Simulation summary

## Ti4V2Zn3C3 (space group C2/c)
r2SCAN results
mean Bader basin volume (Ti): 9.9 Å³
mean Bader basin volume (V): 10.0 Å³
mean Bader basin volume (Zn): 19.8 Å³
mean Bader basin volume (C): 12.1 Å³

## BaRhBN (space group P4/nmm)
r2SCAN results
mean Bader basin volume (Ba): 23.6 Å³
mean Bader basin volume (Rh): 17.7 Å³
mean Bader basin volume (B): 5.7 Å³
mean Bader basin volume (N): 16.7 Å³

## Ag3ZnF6 (space group P21/c)
r2SCAN results
elastic constant (C11): 89.4 GPa
elastic constant (C12): 75.6 GPa
elastic constant (C13): 59.8 GPa
elastic constant (C22): 109 GPa
elastic constant (C23): 59.4 GPa
elastic constant (C33): 86.5 GPa

## TlNpPuO6 (space group C2/m)
r²SCAN+U results
electrons per atom (filled shells, Np 5f): 3.6
band centre from the valence band top (filled shells, Np 5f): -1.73 eV
electrons per atom (filled shells, Pu 6d): 1.5
band centre from the valence band top (filled shells, Pu 6d): -3.43 eV
electrons per atom (filled shells, Pu 5f): 4.6
band centre from the valence band top (filled shells, Pu 5f): -1.70 eV